Calculated properties

At the HSE06 level, Cu_i–N_O in α-quartz silica (space group P3221) (charge +1, spin 1/2, about C1 symmetry, nucleus: N with 2 Si at 1.68 Å and 1 Cu at 1.82 Å, part of the defect, 1.82 Å from the atom with the most spin) shows a ¹⁴N HFC principal value Aii (lowest in magnitude) of -3.46 MHz, a ¹⁴N HFC principal value Aii (second largest in magnitude) of -4.11 MHz, an A(¹⁴N) principal value (largest in magnitude) of 28.3 MHz and a core polarisation term of the ¹⁴N isotropic HFCC of -10.1 MHz.
At the HSE06 on r2SCAN geometries level, iridium interstitial in amorphous Al2O3 (q = +1, EF = Eg/2 above the VBM, average of the lowest-energy sites of all cells) (remark: not checked against measurements; a learned potential made the glass; the glass settled further in some cells) shows an E_sol vs. isolated Ir atom of -2.91 eV.
According to r2SCAN + a wind-force scattering model, the vacancy-mediated jump of one Mg solute atom into an adjacent vacant W site in W (tungsten) (space group Im-3m) (jump vector (0.5, 0.5, 0.5) in fractional coordinates, jump length 2.74 Å) (remark: this method missed its lab check; the calculated sign isn't robust; its sign is often wrong in transition metals) has a wind effective valence times resistivity, K, with the current parallel to the atomic jump (negative sign for a wind force along the electron flow) of 1 μΩ cm.
At the r2SCAN-D4//PBE0-D3(BJ) level, the gas-phase reaction Al(C2H5)2Br → AlH(C2H5)Br + C2H4 (remark: the same calculation in ωB97M-V missed its lab check) shows a reaction enthalpy at 298 K of 131.6 kJ/mol.